Simulation summary

[revPBE] TiVSi4 in Amm2, (010) surface, 3.5 Å film: average DOS within approximately ±0.2 eV of the Fermi level = 1.226 states/eV per atom
[DFT-PBE] NiRu in R-3m, (11-20) surface, 5.2 Å film: average DOS within approximately ±0.2 eV of the Fermi level = 2.160 states/eV per atom